First-principles data

Crystal & Case & Method & Remark & Result \\
\hline
TiN(111), with a full layer of O in the places of the next N, and H on one O in three, carrying the product of O-H* + MoO2Br2 → O-MoO2Br* + HBr & H2 adsorbed, 0.93 nm² cell & r2SCAN+rVV10 & the reference surface relaxed to a lower form & closest-contact distance r$_{min}$ from adsorbate H to surface H 2.38 Å; net Bader charge of the adsorbed molecule 0.00 e \\
adsorbate-free amorphous HfO$_{2}$ & reaction Ru(PhEt)(Et-chd) → Ru(PhEt)* + Et-chd (Ru(PhEt)(Et-chd) = (1-ethyl-1,4-cyclohexadiene)(ethylbenzene)ruthenium), 1.19 nm² cell & HSE06-D3(BJ)//r2SCAN+rVV10 & r2SCAN+rVV10 missed its lab check on barriers; a lower path may exist; crowded by its periodic images; one patch of a glass that a learned potential made & ΔE‡ (from the adsorbed state) 1.47 eV; transition-state energy referenced to the reactants at infinite separation -0.50 eV \\
(2×1) oxygen-covered W(110) surface (½ ML in threefold sites) & reaction Ru(tmm)(CO)3 → Ru(tmm)(CO)2* + CO* (Ru(tmm)(CO)3 = tricarbonyl(trimethylenemethane)ruthenium), 1.13 nm² cell & r2SCAN+rVV10 & the saddle may be that of another motion & d$_{TS}$(Ru–C) of the bond cleaved in the reaction 1.95 Å; minimum possible magnitude of the transition state's imaginary frequency 26 cm^-1 \\